First-principles data

[a mean-field microkinetic model on r2SCAN+rVV10//rev-vdW-DF2 (worse than guessing on published processes)] Ru growth on Ru(0001) by thermal ALD, half-cycle A: RuCl4, half-cycle B: SiH4, doses: 10 Pa for 2 s then 100 Pa for 10 s, with 5 s purges (remark: this model missed its lab check; some by-products' volatility is assumed; the precursor may be bound too weakly, as this method favours another spin; self-limited growth, with solid RuSi favoured): net Ru loading per cycle at T = 200 °C = 7.8 atoms/nm²
[a mean-field microkinetic model on r2SCAN+rVV10//rev-vdW-DF2 (worse than guessing on published processes)] thermal ALD of RuSi on Ru/Si-terminated CsCl-type RuSi(110) from Ru(acac)2(CO)2, then SiHCl3, then H2, doses: 10 Pa for 2 s then 100 Pa for 10 s then 100 Pa for 10 s, with 5 s purges, acac: acetylacetonate (remark: this model missed its lab check; the model has no sink for the precursor's carbon, so any that stays limits growth; some by-products' volatility is assumed; saturation is unsure, as dense layers rebuild the surface; self-limited growth, with solid SiO2 favoured; the amount may depend on the film's assumed reach): net Ru loading per cycle at T = 400 °C = 0.51 atoms/nm², net Si loading per cycle at T = 400 °C = 0.72 atoms/nm²